We ran r²SCAN on SrTiO3 in the cubic Pm-3m structure with 3.7% of the Ti atoms replaced by Zr (6.2×10²⁰ cm⁻³) (periodic array of neutral dopants, at the undoped r2SCAN lattice, site symmetry m-3m) (remark: not checked against measurements; forms that distort the whole host were lower) and found that its mean NN distance dNN of Zr is 2.037 Å, its Zr off-centering distance is 0.00 Å and its mean bond distance between the atom to be replaced and its first neighbours in the perfect host crystal is 1.953 Å.